DFT results

According to GGA-PBEsol, Nb2CrMn3Ir6 [C2/m] (remark: doubtful) has a mean distance from the Ir site to its first shell of neighbours of 2.803 Å.
According to r²SCAN, TiWIrCu intermetallic [Pm, #6] has a mean distance from the Ir site to its first shell of neighbours of 2.765 Å.
According to r²SCAN, CoIr2Ni3Si6 [P4mm] (remark: doubtful: the result may have an error that comes from the set-up or the analysis) has a mean distance from the Ir site to its first shell of neighbours of 2.541 Å.
At the GGA-PBEsol level, Pu2Ir intermetallic [P-62m, #189] (remark: doubtful: the result may have an error that comes from the set-up or the analysis) shows a mean distance from the Ir site to its first shell of neighbours of 2.874 Å.